DFT results

Task: estimate the r2SCAN on HSE06 geometries result for the Al_{Zr}–Y_{Zr} pair in HfZrO4 (hafnium zirconate) (Pc) (polar orthorhombic phase, Hf and Zr in alternate (001) planes, charge -1, spin 1/2, about C1 symmetry, nucleus: Hf with 7 O at 2.06 to 2.32 Å, 3.58 Å from the atom with the most spin) (remark: this charge is never the stable one).
Answer: Voronoi atomic spin population ρ -0.001 electrons

Task: estimate the hybrid DFT (HSE06) result for the W_{Hf}–V_{O} pair in monoclinic hafnium(IV) oxide (charge -2, spin 1, on the O site with 3 Hf at a mean 2.08 Å, about C1 symmetry, nucleus: Hf with 6 O at 2.07 to 2.40 Å and 1 W at 2.77 Å, 2.77 Å from the atom with the most spin) (remark: the ground state is unsure).
Answer: Voronoi atomic spin population ρ 0.108 electrons, p-orbital spin population in the atom's PAW sphere 0.003 electrons and d-orbital spin population in the atom's PAW sphere 0.056 electrons

Q: What does PBEsol on HSE06 geometries give for the P_{Si}–V_{C} pair in 3C-carborundum (F-43m) (3C polytype, charge +2, spin 1/2, about C3v symmetry, nucleus: Si with 3 C at 1.84 to 1.86 Å, 3.27 Å from the atom with the most spin, mean of 3 alike)?
A: The Voronoi atomic spin population ρ is 0.075 electrons.

Task: estimate the hybrid DFT (HSE06) result for the Ga_{Si}–Ni_{i} pair in elemental silicon-I (charge 0, spin 1/2, about Cs symmetry, nucleus: Ni with 5 Si at 2.31 to 2.36 Å and 1 Ga at 2.37 Å, part of the defect and with the most spin).
Answer: Voronoi atomic spin population ρ 0.465 electrons, l = 0 projected spin population in the atom's PAW sphere 0.001 electrons, p-orbital spin population in the atom's PAW sphere -0.002 electrons and d-orbital spin population in the atom's PAW sphere 0.493 electrons